- NaCa2PuF8 [I4/mmm]: r2SCAN+U magnitude of ms(Pu) with SOC 4.30 Bohr magnetons, total spin magnetic moment with spin-orbit coupling 4.85 μB per formula unit
- SrY8 [Fmmm]: DFT (r2SCAN) (remark: metallic, and in good metals electrons carry most of the heat) bulk modulus divided by modulus of rigidity 1.97, longitudinal sound velocity 3.72 km s⁻¹, S-wave velocity VS 2.05 km s⁻¹, average elastic wave velocity vm 2.28 km s⁻¹, θD 207 K, κL,min 0.41 W/m-K